Simulation summary

compound  space group  case  theory  result
Ta3WVC5  Imm2  -1% isotropic strain within the (001) plane  PBEsol  longest distance from C to its first shell of neighbours 2.220 Å; strain normal to the (001) plane 0.726 %
C  Fmmm  -  rev-vdW-DF2  longest distance from C to its first shell of neighbours 1.424 Å
Zr2TiVC4  Pmmm  uniaxial [100] strain of +2%  PBE  longest distance from C to its first shell of neighbours 2.306 Å; mean transverse strain -0.413 %
Hf2Ta3WC6  C2  +2% uniaxial strain along [100]  PBE  longest distance from C to its first shell of neighbours 2.293 Å; mean transverse strain -0.467 %
SnSi5C2Ge4  Cm  +1.6% uniaxial strain along [100]  PBE  longest distance from C to its first shell of neighbours 2.269 Å; mean transverse strain -0.409 %
SrYCo4C4  F222  -3% isotropic strain within the (001) plane  PBEsol  longest distance from C to its first shell of neighbours 1.951 Å; strain normal to the (001) plane 3.391 %
GeSi8C3  Cm  uniaxial [001] strain of +2%  PBE  longest distance from C to its first shell of neighbours 2.007 Å
Si7C3  Imm2  -  PBEsol  longest distance from C to its first shell of neighbours 1.982 Å